Simulation summary

DFT-r2SCAN run on single Ni impurity atom in H-free SiOC glass with 9% C, +1 charge state, average over supercells (remark: the glass is a bond-switching model) finished: Bader charge of Ni at the start of migration = 0.77 e, total magnetic moment in the initial state of migration = 1 Bohr magnetons, distance between Ni and the closest neighboring atom in the initial configuration for migration = 1.93 Å, deformation energy of the glass, initial site of the hop = 0.78 eV
r2SCAN on r2SCAN+rVV10 geometries run on bare (010) surface of NiSi (space group Pnma, b < a and b < c), surface Ni atom (bonded to 4 Si, and to 2 C of the adsorbate; 0.1 Å above the adsorbate-free surface's top heavy atom) beside intact adsorbed CoCp2, 0.89 nm⁻² coverage (remark: the thin slab distorts; the surface is metastable, as it has a lower form; partly dissociated, with a bond stretched by over 18%; a bond of the surface opens) finished: Bader atomic charge q(Ni) in the electronic ground state = -0.37 e, Bader charge of Ni with the core hole (hole charge included) = 0.00 e
DFT-r2SCAN run on niobium nitride (NbN) (space group #187), nickel interstitial defect finished: q_Bader(Ni) = -0.24 e, magnetic moment on the Ni atom = 0.25 Bohr magnetons, trace of the relaxation volume tensor = 13.5 Å³, minimum Ni-N distance = 1.85 Å, minimum Ni-Nb distance = 2.35 Å